Compound	Case	Method	Remark	Result
cyclo[CCHCH(O)CH2CH2CH] surface species on ruthenium (0001)	-	rev-vdW-DF2	this method missed its lab check	formation energy (against H2O(g), CH4(g) and H2(g)) 4.95 eV
NH2 adsorbed on Mo(110) with an Br precoverage of 6.2 nm⁻²	1.12 nm² cell	optB88-vdW//rev-vdW-DF2	the same calculation in rev-vdW-DF2 missed its lab check on clean surfaces	formation energy (against NH3(g) and H2(g)) -1.13 eV; change in adsorption energy from the clean surface (positive if weaker) 0.13 eV
interstitial N2 in a-InGaZnO4 (cooling rate 270 K/ps)	at a site beside a void where it rests at charge 0 as an N2 molecule, with N bonded to no metal, and N bonded to no metal, Fermi level at the conduction band minimum, against N2 gas	HSE06	a learned potential made the glass; not checked against measurements; without dispersion; one site in one model	formation energy (charge 0) 1.13 eV